DFT results

[rev-vdW-DF2] adsorbate-free W(110) surface, ordered monolayer of the phosphonic acid C6H7O3P (R-PO(OH)2 → RPO3* + H2, R = phenyl), packing density 4.04 molecules/nm², 2 per supercell (remark: not checked against measurements): energy of reaction per attached molecule starting from the unfunctionalised substrate and the gas (negative if downhill) = -3.76 eV, reaction energy per unit area relative to the uncoated surface and gas-phase molecules (negative = favorable) = -15.2 eV/nm², work function of the bare surface = 5.07 eV
[transition-state theory on rev-vdW-DF2//r2SCAN+rVV10] a-Si3N4 slab terminated by NH2 (4.3 nm⁻²) and NH (4.3 nm⁻²), reaction C11H19O2* + H* → Hthd at a full inhibitor layer of 2,2,6,6-tetramethyl-3,5-heptanedione (enol) (bound by Hthd + NH2* → C11H19O2* + NH3; 1.7 per nm²), simulation cell cross-section 1.16 nm² (remark: r2SCAN+rVV10 missed its lab check on layers' densities and losses; its edge-sharing tetrahedra may be unusually reactive; no saddle was found; one patch of a glass that a learned potential made; the slab has a lower form): lg(r_net / s⁻¹) per site, competing pathways excluded, T = 150 °C = -22.7, lg(r_net / s⁻¹) per site, competing pathways excluded, T = 250 °C = -14.8, lg(r_net / s⁻¹) per site, competing pathways excluded, T = 350 °C = -9.4, lg(r_net / s⁻¹) per site, competing pathways excluded, T = 450 °C = -5.6